crystal	space group	system	functional	result	expt.
trigonal TaMn$_{3}$	P3m1, #156	(10$\bar{1}$1) face	r²SCAN	surface formation energy 2.46 J m-2	-
La2AgAuCd	Cmmm	(120) surface	r²SCAN	surface formation energy 0.86 J m-2	-
LiLa4NiO8	Cmmm	-	r2SCAN+U	K$_{0}$ 148 GPa	-
trigonal Sc$_{4}$In$_{2}$O$_{9}$	P$\bar{3}$, #147	-	r²SCAN	ΔH$_{f}$ -3.17 eV/atom	-
tetragonal FeGe	P4/mmm, #123	-	r²SCAN	largest atomic magnetic moment 1.90 μB; net magnetization 0.00 T; magnitude of the spin polarisation P at the Fermi energy 0.00 %; min(E$_{non}$-FM) − E$_{FM}$ -180 meV per magnetic atom	FeGe (B20, P213): saturation moment per atom 0.5 μB (bulk, field-saturated helimagnet); FeGe (hexagonal, P6/mmm): ordered moment 1.67 μB (for Fe, 4.2 K)
CaLaGe2	Amm2	-	r²SCAN	modulus of rigidity (G) 40 GPa; Young's modulus 97 GPa	-
hexagonal Ni$_{2}$MnTe$_{3}$	P6$_{3}$/mmc, #194	-	r²SCAN	K$_{0}$ 62 GPa	-
tetragonal PbSiO$_{4}$	I$\bar{4}$, #82	-	AFQMC on cohesion (against r2SCAN)	cohesive energy correction ΔE$_{coh}$ from AFQMC 0.10 eV/atom	-
tetragonal Ag$_{2}$ZnSiTe$_{4}$	I$\bar{4}$, #82	-	DD-r2SCANH with spin-orbit coupling	calculated energy gap 1.48 eV	-
hexagonal BaGdZn$_{2}$Ge$_{2}$	P6$_{3}$/mmc, #194	-	r2SCAN, at 300 K with vibrations	mean atomic volume at T = 300 K (r²SCAN, lattice vibrations included) 24.27 Å3/atom	-
orthorhombic BiMn$_{2}$O$_{2}$(AsO$_{4}$)	Pnma, #62	-	r2SCAN+U	largest atomic magnetic moment 4.17 μB; net magnetization 0.00 T; min(E$_{non}$-FM) − E$_{FM}$ -12 meV per magnetic atom	-
hexagonal Ti$_{3}$SiC$_{2}$	P6$_{3}$/mmc, #194	element: Ti	r2SCAN, initial state alone	average titanium 2p3/2 XPS binding energy (initial-state estimate) 453.76 eV; largest initial-state Ti 2p3/2 core-level shift between any two sites 0.06 eV	-